Crystal  Case  Method  Remark  Co 2p3/2 binding energy shift relative to the substrate peak [eV]
clean Co(0001)  surface Co atom (bonded to 9 Co, and to Ru of the adsorbate; level with the adsorbate-free surface's top heavy atom; one of 3 alike) beside intact adsorbed RuCp2, at a coverage of 1.19/nm²  PBEsol ΔSCF on r²SCAN+rVV10 geometries  its lab check passed, but had no case like this; partly dissociated, with a bond stretched by over 18%; at best metastable, as a reacted form is lower; about the mean of a spin-split line  -0.05